reaction [FeCl$_2$(H$_2$O)$_4$] ⇌ [FeCl$_2$(OH)(H$_2$O)]⁻ + 2 H$_2$O + H⁺ in aqueous solution
functional: ωB97M-V/SMD//B3LYP-D4 with 12 explicit outer waters
remark: this method missed its lab check; the method's mean absolute error on like measurements is 1.6 log units
pKa (25 °C): 11.9
standard Gibbs free energy of reaction at 25 °C: 68.1 kJ/mol

gas-phase dissociative ionization e⁻ + AlH(vinyl) → Al(vinyl) + H⁺ + 2 e⁻
functional: B2GP-PLYP-D3(BJ)//ωB97X-D3(BJ)
remark: not checked against measurements
0 K thermochemical threshold energy: 15.51 eV